Si, Pt_Si–Ga_Si complex, lowest-energy structure taken separately for each charge by DFT-HSE06 (remark: the spin is unsure) -> lowest principal value of the elastic dipole (positive if it expands the crystal) (charge -1, Fermi level at the valence band top) -5.9 eV, middle principal value of the elastic dipole (positive if it expands the crystal) (charge -1, Fermi level at the valence band top) -3.7 eV, highest principal value of the elastic dipole (positive if it expands the crystal) (charge -1, Fermi level at the valence band top) 12.3 eV
α-Al2O3 (space group R-3c), Ga on Al's site next to Y on Al's site, in its lowest form at each charge by DD-r2SCAN (remark: not checked against measurements) -> lowest principal value of the elastic dipole (positive if it expands the crystal) (charge -2, Fermi level at the valence band top) 32.8 eV, middle principal value of the elastic dipole (positive if it expands the crystal) (charge -2, Fermi level at the valence band top) 61.0 eV, highest principal value of the elastic dipole (positive if it expands the crystal) (charge -2, Fermi level at the valence band top) 61.0 eV
cadmium telluride (CdTe), H_i–Na_Cd complex, lowest-energy structure taken separately for each charge by DD-r2SCAN (remark: not checked against measurements) -> lowest principal value of the elastic dipole (positive if it expands the crystal) (charge 0) -0.4 eV, middle principal value of the elastic dipole (positive if it expands the crystal) (charge 0) 3.5 eV, highest principal value of the elastic dipole (positive if it expands the crystal) (charge 0) 3.5 eV
HfSiO4 (space group I41/amd), N on O's site next to Y on Hf's site, in its lowest form at each charge by DFT-HSE06 (remark: the pair may not be bound; not checked against measurements) -> lowest principal value of the elastic dipole (positive if it expands the crystal) (charge -2, Fermi level at the valence band top) 17.3 eV, middle principal value of the elastic dipole (positive if it expands the crystal) (charge -2, Fermi level at the valence band top) 17.6 eV, highest principal value of the elastic dipole (positive if it expands the crystal) (charge -2, Fermi level at the valence band top) 23.1 eV
anatase TiO2 (space group I41/amd), interstitial K, in the lowest form on its migration path by DFT-HSE06 (remark: not checked against measurements) -> lowest principal value of the elastic dipole (positive if it expands the crystal) (charge +1, Fermi level at the valence band top) 4.4 eV, middle principal value of the elastic dipole (positive if it expands the crystal) (charge +1, Fermi level at the valence band top) 23.2 eV, highest principal value of the elastic dipole (positive if it expands the crystal) (charge +1, Fermi level at the valence band top) 32.2 eV
aluminum nitride (AlN), Mg_Al–C_N complex, lowest-energy structure taken separately for each charge by DFT-r2SCAN (remark: the spin is unsure; not checked against measurements) -> lowest principal value of the elastic dipole (positive if it expands the crystal) (charge 0) 6.9 eV, middle principal value of the elastic dipole (positive if it expands the crystal) (charge 0) 10.5 eV, highest principal value of the elastic dipole (positive if it expands the crystal) (charge 0) 17.1 eV
rutile SnO2 (space group P42/mnm), interstitial Fe, in the lowest form on its migration path by DFT-PBEsol (remark: the supercell may bias an open shell's anisotropy; not checked against measurements) -> lowest principal value of the elastic dipole (positive if it expands the crystal) (charge +3, Fermi level at the valence band top) 8.2 eV, middle principal value of the elastic dipole (positive if it expands the crystal) (charge +3, Fermi level at the valence band top) 9.2 eV, highest principal value of the elastic dipole (positive if it expands the crystal) (charge +3, Fermi level at the valence band top) 16.6 eV
monoclinic HfO2 (space group P2_1/c, no. 14), Cu_i–Sn_Hf complex, lowest-energy structure taken separately for each charge by DFT-HSE06 (remark: not checked against measurements) -> lowest principal value of the elastic dipole (positive if it expands the crystal) (charge +1, Fermi level at the valence band top) 3.9 eV, middle principal value of the elastic dipole (positive if it expands the crystal) (charge +1, Fermi level at the valence band top) 11.7 eV, highest principal value of the elastic dipole (positive if it expands the crystal) (charge +1, Fermi level at the valence band top) 12.3 eV
CuAu-type InGaAs2, Cr_Ga center, chemically ordered alloy, most stable configuration at every charge state by DFT-HSE06 (remark: not checked against measurements) -> lowest principal value of the elastic dipole (positive if it expands the crystal) (charge 0) -2.3 eV, middle principal value of the elastic dipole (positive if it expands the crystal) (charge 0) -1.8 eV, highest principal value of the elastic dipole (positive if it expands the crystal) (charge 0) 4.4 eV
C (space group Fd-3m, no. 227), S_C–N_C complex, lowest-energy structure taken separately for each charge by DFT-HSE06 -> lowest principal value of the elastic dipole (positive if it expands the crystal) (charge +2, Fermi level at the valence band top) 19.3 eV, middle principal value of the elastic dipole (positive if it expands the crystal) (charge +2, Fermi level at the valence band top) 19.3 eV, highest principal value of the elastic dipole (positive if it expands the crystal) (charge +2, Fermi level at the valence band top) 37.3 eV
α-quartz SiO2, Al_Si–Al_Si complex, lowest-energy structure taken separately for each charge by DD-r2SCAN (remark: the supercell may bias an open shell's anisotropy; not checked against measurements) -> lowest principal value of the elastic dipole (positive if it expands the crystal) (charge +1, Fermi level at the valence band top) -10.3 eV, middle principal value of the elastic dipole (positive if it expands the crystal) (charge +1, Fermi level at the valence band top) 6.6 eV, highest principal value of the elastic dipole (positive if it expands the crystal) (charge +1, Fermi level at the valence band top) 13.5 eV
beta-Si3N4 (space group P63/m), C on Si's site next to C on Si's site, in its lowest form at each charge by DD-r2SCAN (remark: the pair may not be bound; not checked against measurements) -> lowest principal value of the elastic dipole (positive if it expands the crystal) (charge 0) -24.7 eV, middle principal value of the elastic dipole (positive if it expands the crystal) (charge 0) -16.8 eV, highest principal value of the elastic dipole (positive if it expands the crystal) (charge 0) -8.1 eV